Ti2NbPd9 in P4/mmm, neutral Pd vacancy (site 4 of 4), 48-atom cell, from the pure elements by PBEsol -> defect formation enthalpy ΔH_f 2.26 eV
Na2YInI6 in R3, Cd substituting for Na (site 2 of 2), 1 in 6 by HSE06 -> a 8.103 angstrom, cell length c 22.40 angstrom, mean distance between the dopant and its 6 nearest neighbours 3.348 angstrom, relative change in mean atomic volume 0.614 %